Simulation summary

[PET-OMat-S (machine-learned potential)] Sc4CN3 (Pm-3m): lowest optical phonon at the zone centre (negative if imaginary) = 235.2 cm⁻¹
[CHGNet 0.3.0 (machine-learned potential)] tetragonal HfO2, under biaxial strain of -1% in the (001) plane: lowest optical phonon at the zone centre (negative if imaginary) = -103.5 cm⁻¹
[GGA-PBEsol] CaTiO3 (R3m): lowest optical phonon at the zone centre (negative if imaginary) = 18.36 cm⁻¹, mean electronic relative permittivity = 5.802, long-wavelength refractive index (mean over directions) = 2.409, birefringence (extraordinary less ordinary index) = -0.079; vs observed: CaTiO3 (Pnma): electronic permittivity 6 (square of refractive index); CaTiO3 (perovskite, optically isometric): refractive index 2.38 (at 589 nm, stabilised by a few per cent calcium aluminate in solid solution); CaTiO3 (perovskite, orthorhombic, Pnma): size of the birefringence 0.002 (single crystal, at 589 nm)
[PET-OMAD-S (machine-learned potential)] Sn3Si2GeO12 (P2), at 2.5 GPa: lowest optical phonon at the zone centre (negative if imaginary) = 54.62 cm⁻¹
[GGA-PBEsol] MgCu2-type Al2Sr (Fd-3m): lowest optical phonon at the zone centre (negative if imaginary) = 130.1 cm⁻¹
[PBE+D3(BJ)] WMoS3Se (P3m1), -3% biaxial strain in the (0001) plane: lowest optical phonon at the zone centre (negative if imaginary) = 34.82 cm⁻¹, mean electronic relative permittivity = 12.71, long-wavelength refractive index (mean over directions) = 3.565
[GGA-PBEsol] Zr3Ag (Pm-3m): lowest optical phonon at the zone centre (negative if imaginary) = 107.1 cm⁻¹
[PET-OMat-S+D3(BJ) (machine-learned potential)] Zn3MgO4 (I-42m): lowest optical phonon at the zone centre (negative if imaginary) = 134.3 cm⁻¹
[PBE+D3(BJ)] Al2SbAs (P3m1), in the Ga2SbAs lattice: lowest optical phonon at the zone centre (negative if imaginary) = 51.66 cm⁻¹
[GGA-PBE] ZnTlAlO4 (R3m): lowest optical phonon at the zone centre (negative if imaginary) = 78.54 cm⁻¹
[GGA-PBE] CaS (P6_3/mmc): lowest optical phonon at the zone centre (negative if imaginary) = 119.9 cm⁻¹, mean electronic relative permittivity = 3.999, long-wavelength refractive index (mean over directions) = 2.000, birefringence (extraordinary less ordinary index) = 0.156
[Stillinger-Weber (force field)] ZnCd3Se2Te2 (P3m1), uniaxial strain ε = -4.5% along [0001]: lowest optical phonon at the zone centre (negative if imaginary) = 42.39 cm⁻¹
[SevenNet-l3i5 (machine-learned potential)] MoW (R-3m), under an applied pressure of 6 GPa (remark: doubtful: it relaxed to a cell whose proportions differ from the given one's by over 8%): lowest optical phonon at the zone centre (negative if imaginary) = 56.49 cm⁻¹
[vdW-DF-cx] GaInS2 (R3m): lowest optical phonon at the zone centre (negative if imaginary) = 50.83 cm⁻¹
[SevenNet-l3i5 (machine-learned potential)] WCs2Br3I3 (R3m): lowest optical phonon at the zone centre (negative if imaginary) = 22.84 cm⁻¹
[MACE-MPA-0 (machine-learned potential)] PtPd4Ge (P-6m2): lowest optical phonon at the zone centre (negative if imaginary) = -35.61 cm⁻¹
[GFN1-xTB (tight binding)] C, isolated sheet: lowest optical phonon at the zone centre (negative if imaginary) = 767.4 cm⁻¹
[GFN1-xTB (tight binding)] SnGeSi6 (P-42m): lowest optical phonon at the zone centre (negative if imaginary) = 61.87 cm⁻¹
[MACE-MPA-0 (machine-learned potential)] IrNi3 (Pmm2): lowest optical phonon at the zone centre (negative if imaginary) = 112.9 cm⁻¹
[SevenNet-l3i5 (machine-learned potential)] AuInO (P4/mmm) (remark: doubtful: it relaxed to a cell whose proportions differ from the given one's by over 8%): lowest optical phonon at the zone centre (negative if imaginary) = -73.27 cm⁻¹
[GGA-PBEsol] In2GaSb3 (P3m1): lowest optical phonon at the zone centre (negative if imaginary) = 30.22 cm⁻¹
[PBE+D3(BJ)] ZnMgO2 (Pmma), +2% (100) biaxial strain, out-of-plane dimension fixed: lowest optical phonon at the zone centre (negative if imaginary) = 80.67 cm⁻¹, mean electronic relative permittivity = 3.823
[MACE-MPA-0 (machine-learned potential)] NiPdCoSi6 (P3m1): lowest optical phonon at the zone centre (negative if imaginary) = 50.75 cm⁻¹
[PBE+D3(BJ)] HfZrSe4 (P-3m1), +2.4% shear strain between [1-100] and [11-20]: lowest optical phonon at the zone centre (negative if imaginary) = 26.45 cm⁻¹